Compound	Symmetry	System	Functional	Remark	Electron affinity [eV]
HfZrO4 (HZO)	#11	(010) slab, 5.4 Å thick layer	HSE06@PBE	-	2.21
MoSSe	#164	atomically thin sheet, 1L	DFT-r2SCAN	doubtful	3.67
CdZnSe2	R3m	(11-20) surface, 6.2 Å film	HSE06@PBE	-	3.70
SSeZr	-	atomically thin sheet	HSE06@PBE	-	4.85